Compound	Space group	System	Method	Result
Ga6Al2As7Sb	Pmm2	neutral Ga vacancy (site 3 of 3), 32-atom cell	DFT-r2SCAN	average outward displacement of the defect's nearest neighbors -0.278 Å; maximum atomic displacement in the host lattice 0.647 Å
wurtzite-stannite MgCu2SiSe4	-	Sb incorporated on the Si sublattice, site fraction 1/4	DFT (LDA)	theoretical largest gap near EF 0.650 eV; theoretical occupied-unoccupied gap 0.000 eV